Calculated properties

formula; symmetry; case; theory; remark; result; experimental value
HfPtS4; P3m1; -; LDA+SOC; -; average electron effective mass 0.54 m0; -
Hf6CN5; P-3m1; +1% uniaxial strain along [1-100], other dimensions held; r2SCAN+rVV10; -; calculated bandgap 0.0 eV; -
Fe2O3; R-3c; +1% uniaxial strain along [1-100]; PBE; -; "length of lattice vector a 4.798 Å; unit cell dimension c 13.29 Å; mass density 6.058 g/cm3; mean NN distance 1.892 Å; shortest Fe–neighbor distance in the first coordination shell 1.890 Å; longest Fe bond length in the first coordination shell 1.966 Å"; "unstrained Fe2O3 (hematite, R-3c): a = 5.039, c = 13.76 Å (powder, hydrothermal, annealed at 673 K, 36 nm crystallites, 0.35% water loss, X-ray diffraction); unstrained Fe2O3 (α, R-3c): density = 5.24 g/cm³ (mineral)"
Ge3Si; P-4m2; -0.75% uniaxial strain along [100]; LDA; -; calculated bandgap 0.0 eV; -
ZrGeO4; I4_1/a; -; WC; doubtful: it includes the strain energy of another functional's geometry; formation energy from the elements -2.8 eV per atom; -
RbNaMg2F6; P4/mmm; -; PET-MAD-S 1.6 (machine-learned potential); -; formation energy from the elements -3.5 eV per atom; -
Ca2ScNbO6; P4/mmm; -; PBEsol; doubtful; average electron effective mass 0.41 m0; -
TiNbN2; Pmm2; -; rev-vdW-DF2; -; mean atomic volume 10 Å^3/atom; -
RhPt; P4/mmm; -; MS2; -; density of states N(E) averaged over approximately EF ± 0.2 eV 1.589 states/eV per atom; -
Pt2Ni3; I4/mmm; -; PBEsol; doubtful: it includes the strain energy of another functional's geometry; formation energy from the elements 0.0 eV per atom; -
HfSi2O6; C222; -; PBE0@PBE; -; calculated bandgap 7.4 eV; -
InGa2BN4; P3m1; at 8 GPa; rev-vdW-DF2; -; calculated Eg (direct) 1.057 eV; -
Ba2ZrTiO6; P4/mmm; -; PBEsol; -; mean atomic volume 14 Å^3/atom; -
Pt2GeSi; Pmc2_1; +1% biaxial strain in the (001) plane; SevenNet-0 (machine-learned potential); -; "ΔE vs. the undeformed cell 1.049 meV per atom; mean in-plane normal stress in the tension-positive convention 1.017 GPa"; -
ScGaAl2N4; Pm; -; PBE; -; calculated Eg (direct) 2.960 eV; -
Mg2SSe; P-4m2; -; PBEsol; -; calculated bandgap 2.6 eV; -
Mg4CdO5; Immm; -; HSE03; -; calculated bandgap 3.8 eV; -
WMo3S6Se2; P3m1; +3% biaxial strain in the (0001) plane; PBE+D3(BJ); -; strain along the (0001) plane normal -1.057 %; -
Pb2RuTaO6; P4/mmm; -; PBEsol; -; net magnetic moment μ 0.1 Bohr magnetons per atom; -
MgPbZn2Te4; P-4m2; -; PBE+D3(BJ); -; average electron effective mass 0.24 m0; -
Mo2CB; R-3m; -; SevenNet-l3i5 (machine-learned potential); doubtful: it relaxed to a cell whose proportions differ from the given one's by over 8%; formation energy from the elements -0.1 eV per atom; -
InAl5P6; P31m; -; PBE; -; calculated Eg (direct) 2.093 eV; -
Ga2Al2N3As; P3m1; +2% uniaxial strain along [11-20], other dimensions held; r2SCAN+rVV10; -; density of states N(E) averaged over approximately EF ± 0.2 eV 0.123 states/eV per atom; -
MoSnS4; Cmmm; -; PET-OMat-S (machine-learned potential); without LO-TO splitting; highest optical phonon frequency at Γ 338 cm^-1; -
Pb2HfTiO6; Fm-3m; +2.25% biaxial strain in the (001) plane; PBEsol0; doubtful: the step to a band edge, which was taken from another method's bands, may not hold here; calculated bandgap 4.4 eV; -
Ge4SnS3Te2; I4mm; -; PET-OMat-S (machine-learned potential); -; mean atomic volume 26 Å^3/atom; -
SnBiF; P-6m2; -; WC; without LO-TO splitting; highest optical phonon frequency at Γ 111 cm^-1; -
inverse perovskite Sr3SnO; -; -; MACE-MPA-0 (machine-learned potential); -; "G_Hill 36.86 GPa; aggregate Young's modulus Y (VRH) 87.44 GPa; elastic constant C11 87.50 GPa; elastic constant C12 25.87 GPa; elastic constant C44 41.55 GPa"; -
GaSb; -; -; LDA; -; "empirical-model Hv 5.039 GPa; aggregate compressional wave velocity VP 4.186 km s⁻¹; S-wave velocity of the polycrystalline material 2.416 km s⁻¹; ΘD (elastic) 263.6 K"; Knoop hardness = 450 kgf/mm² (25 g load, orientation-dependent), longitudinal speed of sound = 4.26 km/s (298 K), transverse speed of sound = 2.52 km/s, Debye temperature = 265 K
rokühnite (H4FeO2Cl2); -; -; PBE; -; maximum local spin moment 3.315 μ_B; -
Ge2Au2Te5; P-3m1; -; rev-vdW-DF2; -; "length of lattice vector a 4.193 Å; unit cell dimension c 15.20 Å; mass density 8.443 g/cm3; mean NN distance 2.902 Å; shortest Te–neighbor distance in the first coordination shell 2.847 Å; longest Te bond length in the first coordination shell 3.200 Å"; -
WMoS3Te; P3m1; +1.5% biaxial strain in the (0001) plane; PBE+D3(BJ); -; mean atomic volume 19 Å^3/atom; -